First-principles data

crystal  case  theory  remark  result
amorphous In-Ga-Zn oxide (In:Ga:Zn = 1:3:6)  O atom (bonded to 1 In, 1 Ga and 2 Zn at 1.79 to 2.35 Å), defect-free, quenched sample 3  r²SCAN  such values missed their lab check; a learned potential made the glass  electric quadrupole coupling constant C_Q of the O-17 nucleus -3.33 MHz; η (EFG) 0.75
In-Ga-O in the amorphous phase (In:Ga at. ratio 1:2)  O atom (neighbours Ga at 1.81 Å (which has 4 O), In at 2.10 Å (6 O), In at 2.11 Å (6 O); 3.83 Å from the defect) at an O vacancy (charge +2; the missing O was bonded to 1 In and 2 Ga; nearest metals Ga at 1.8 Å, Ga at 2.2 Å, In at 2.7 Å, Ga at 3.5 Å and Ga at 3.5 Å)  HSE06 on r2SCAN geometries  such values missed their lab check; a learned potential made the glass; includes a lasting rearrangement of the glass  electric quadrupole coupling constant C_Q of the O-17 nucleus 6.15 MHz; η (EFG) 0.54
InGaZnO4 (amorphous)  O atom (bonded to 2 In and 2 Zn; 3.28 Å from the defect) at an O vacancy holding one H (charge +1; as H on metal; the missing O was bonded to 1 In and 3 Zn; nearest metals Zn at 1.9 Å, Zn at 2.0 Å, In at 2.0 Å, Zn at 2.8 Å and Zn at 3.3 Å)  r²SCAN  such values missed their lab check; a learned potential made the glass; includes a lasting rearrangement of the glass  electric quadrupole coupling constant C_Q of the O-17 nucleus 2.30 MHz; η (EFG) 0.85
amorphous In-Ga-Zn-O (In:Ga:Zn = 1:1:2)  O atom (bonded to 1 Ga and 2 Zn; 3.40 Å from the defect) at an O vacancy (charge +2; the missing O was bonded to 2 In and 2 Zn; nearest metals Zn at 2.1 Å, In at 2.1 Å, In at 2.5 Å, Zn at 2.7 Å and Zn at 3.3 Å)  r²SCAN  such values missed their lab check; a learned potential made the glass  electric quadrupole coupling constant C_Q of the O-17 nucleus 4.85 MHz; η (EFG) 0.60
In-Ga-O in the amorphous phase (In:Ga at. ratio 3:1)  O atom (bonded to 2 In and 1 Ga; 3.28 Å from the defect) at interstitial H (charge -1; as a hydroxyl; nearest metals In at 2.6 Å, Ga at 2.6 Å, In at 2.8 Å, In at 2.8 Å and In at 3.1 Å)  LAK on r2SCAN geometries  such values missed their lab check; a learned potential made the glass; it may ionize in a larger cell; metals trap two of the electrons, and in HSE06 such forms are almost never as stable as charge +1; includes a lasting rearrangement of the glass  electric quadrupole coupling constant C_Q of the O-17 nucleus 3.70 MHz
amorphous In-Ga-Zn-O (In:Ga:Zn = 4:2:3)  O atom (bonded to 1 In, 1 Ga and 1 Zn at 1.81 to 2.23 Å), non-defective cell, melt-quench realization 4  LAK on r2SCAN geometries  such values missed their lab check; a learned potential made the glass  electric quadrupole coupling constant C_Q of the O-17 nucleus 4.13 MHz
In-Zn-O in the amorphous phase (In:Zn at. ratio 1:5)  O atom (bonded to 1 In and 3 Zn; 3.96 Å from the defect) at an O vacancy holding two H (charge 0; as two H on metals; the missing O was bonded to 1 In and 3 Zn; nearest metals Zn at 2.0 Å, Zn at 2.1 Å, In at 2.4 Å, Zn at 2.6 Å and Zn at 2.6 Å)  r²SCAN  such values missed their lab check; a learned potential made the glass  electric quadrupole coupling constant C_Q of the O-17 nucleus 1.64 MHz; η (EFG) 0.53
amorphous In-Ga-Zn-O (In:Ga:Zn = 2:2:1)  O atom (bonded to 1 In and 2 Ga at 1.86 to 2.24 Å), non-defective cell, melt-quench realization 2  HSE06 on r2SCAN geometries  such values missed their lab check; a learned potential made the glass  electric quadrupole coupling constant C_Q of the O-17 nucleus -3.31 MHz
amorphous In-Ga-Zn-O (In:Ga:Zn = 1:1:4)  O atom (bonded to 1 In and 3 Zn; 3.41 Å from the defect) at interstitial H (charge +1; as a hydroxyl; nearest metals Zn at 2.3 Å, Ga at 2.5 Å, Zn at 2.5 Å, In at 2.6 Å and Zn at 2.9 Å)  LAK on r2SCAN geometries  such values missed their lab check; a learned potential made the glass; includes a lasting rearrangement of the glass  electric quadrupole coupling constant C_Q of the O-17 nucleus -2.46 MHz
amorphous In2O3  O atom (bonded to 4 In; 3.65 Å from the defect) at an O vacancy holding one H (charge +1; as H on metal; the missing O was bonded to 4 In; nearest metals In at 2.2 Å, In at 2.2 Å, In at 2.4 Å, In at 2.6 Å and In at 3.6 Å)  r²SCAN  such values missed their lab check; a learned potential made the glass; includes a lasting rearrangement of the glass  electric quadrupole coupling constant C_Q of the O-17 nucleus -1.69 MHz; η (EFG) 0.51
amorphous In-Ga-Zn-O (In:Ga:Zn = 10:1:1)  O atom (bonded to 3 In; 3.80 Å from the defect) at an O vacancy holding two H (charge 0; as two H on metals; the missing O was bonded to 2 In, 1 Ga and 1 Zn; nearest metals Ga at 2.2 Å, Zn at 2.2 Å, In at 2.2 Å, In at 2.3 Å and In at 3.6 Å)  HSE06 on r2SCAN geometries  such values missed their lab check; a learned potential made the glass  electric quadrupole coupling constant C_Q of the O-17 nucleus 6.06 MHz
amorphous In-Ga-Zn-O (In:Ga:Zn = 1:3:2)  O atom (bonded to 1 In and 2 Zn; 4.00 Å from the defect) at interstitial H (charge +1; as a hydroxyl; nearest metals Ga at 2.5 Å, In at 2.6 Å, Zn at 2.7 Å, Ga at 2.9 Å and Ga at 3.3 Å)  HSE06 on r2SCAN geometries  such values missed their lab check; a learned potential made the glass  electric quadrupole coupling constant C_Q of the O-17 nucleus 4.67 MHz
amorphous In-Ga-Zn-O (In:Ga:Zn = 1:2:1)  O atom (bonded to 1 In, 1 Ga and 2 Zn; 3.08 Å from the defect) at interstitial H (charge -1; as H on metal; nearest metals Zn at 1.6 Å, In at 1.9 Å, Ga at 2.8 Å, In at 2.9 Å and In at 2.9 Å)  LAK on r2SCAN geometries  such values missed their lab check; a learned potential made the glass; usually not the lowest form at this charge  electric quadrupole coupling constant C_Q of the O-17 nucleus -2.85 MHz
Ga-Zn-O in the amorphous phase (Ga:Zn at. ratio 1:2)  O atom (bonded to 1 Ga and 3 Zn; 2.58 Å from the defect) at an O vacancy holding one H (charge -1; as H on metal; the missing O was bonded to 4 Zn; nearest metals Zn at 1.6 Å, Zn at 1.8 Å, Zn at 1.9 Å, Zn at 2.1 Å and Zn at 2.9 Å)  HSE06 on r2SCAN geometries  such values missed their lab check; a learned potential made the glass; it may ionize in a larger cell; metals trap two of the electrons, and in HSE06 such forms are almost never as stable as charge +1  electric quadrupole coupling constant C_Q of the O-17 nucleus -3.42 MHz
Ga-Zn-O in the amorphous phase (Ga:Zn at. ratio 5:1)  O atom (bonded to 3 Ga at 1.84 to 1.94 Å) (the 2nd highest in coupling of 3 such), non-defective cell, melt-quench realization 1  HSE06 on r2SCAN geometries  such values missed their lab check; a learned potential made the glass  electric quadrupole coupling constant C_Q of the O-17 nucleus 6.30 MHz
amorphous In-Ga-Zn-O (In:Ga:Zn = 2:3:1)  O atom (bonded to 1 Ga and 3 Zn at 1.88 to 2.11 Å), non-defective cell, melt-quench realization 1  LAK on r2SCAN geometries  such values missed their lab check; a learned potential made the glass  electric quadrupole coupling constant C_Q of the O-17 nucleus -1.99 MHz